Computed values

Compound, Symmetry, Functional, Energy cost of the most favourable interchange of two atoms of different species [eV]
BeGeP2, I-42d, HSE06, 1.04
LaRhIn2, Cmcm, r2SCAN, 1.58
half-Heusler NbIrGe, F-43m, r2SCAN, 3.82
Cu2HgSiSeS3, Cm, HSE06, 0.35